Computed values

1. mullite-type Fe₄Bi₂O₉, neutral V_Fe defect, site 4e at 0 0 0.26, Fe-rich: r2SCAN+U defect formation energy 7.19 eV
2. MoBa₂O₅ (Pna2₁), neutral V_O defect, site 4a at 0.01 0.0 0.72, O-rich: r2SCAN meta-GGA defect formation energy 4.23 eV
3. hexagonal tungsten bronze-type aluminum fluoride, neutral V_F defect, site 4c at 0 0.03 0.25, F-rich: r2SCAN meta-GGA defect formation energy 7.26 eV
4. Sc₃YO₆ (P2₁/m), neutral V_O defect, site 2e at 0.47 0.25 0.1, O-rich: r2SCAN meta-GGA defect formation energy 6.65 eV
5. WInO₄ (Cmmm), neutral V_In defect, In-rich: r2SCAN+U defect formation energy 3.93 eV
6. Nb₇BaO₉ (P4/mmm), neutral V_O defect, site 1c at 0.5 0.5 0, O-rich: r2SCAN meta-GGA defect formation energy 5.55 eV
7. RuGd₂O₆ (C2/c), neutral V_Gd defect, site 4e at 0 0.63 0.25, Gd-rich: r2SCAN meta-GGA defect formation energy 11.29 eV
8. Y6Zn23 (Fm-3m), neutral Y vacancy, Y-rich: r2SCAN meta-GGA defect formation energy 2.82 eV
9. InHo₂ (P6₃/mmc), neutral V_Ho defect, site 2a at 0 0 0, Ho-rich: r2SCAN meta-GGA defect formation energy 1.22 eV
10. CsMnS₃C₃N₃ (P2₁/c), neutral V_N defect, site 4e at 0.28 0.59 0.47, N-rich: r2SCAN meta-GGA defect formation energy 2.60 eV
11. Cu₄ScY₃ (P4/mmm), neutral V_Cu defect, site 2h at 0.5 0.5 0.13, Cu-rich: r2SCAN meta-GGA defect formation energy 1.02 eV
12. tin tungstate (Pnna), neutral V_Sn defect, Sn-rich: r2SCAN meta-GGA defect formation energy 3.12 eV
13. Co₂TaB (P2₁/c), neutral V_Co defect, site 4e at 0.28 0.56 0.85, Co-rich: r2SCAN meta-GGA defect formation energy 2.07 eV
14. Ag₂OF₂ (C2/m), neutral V_F defect, site 4i at 0.31 0 0.38, F-rich: r2SCAN meta-GGA defect formation energy 2.74 eV
15. YIrAl (Pnma), neutral Ir vacancy, Ir-rich: r2SCAN meta-GGA defect formation energy 2.54 eV
16. Ga₅CoTm (P4/mmm), neutral V_Tm defect, Tm-rich: r2SCAN meta-GGA defect formation energy 2.85 eV